Simulation summary

HfTiPt2Se6Te2 in No. 1 by HSE06+D3(BJ) (remark: doubtful: it includes the strain energy of another functional's geometry) → mixing energy relative to TiPtSe3Te and HfPtSe3Te in the Cm structure 4.640 meV/atom